amorphous SnO2, reaction Sn-O + HCl → Sn-Cl + H-O of one molecule with one Sn-O bond, at one 2.07 Å bond picked as typical, with the attacked Sn bonded to 5 O, and the leaving O to 3 Sn at angles of 113° and 128° to the bond, before the molecule comes
functional: r2SCAN+rVV10
remark: a learned potential made the glass
partial charge of the attacked tin from Bader analysis: 2.54 e
q_Bader(leaving O): -1.28 e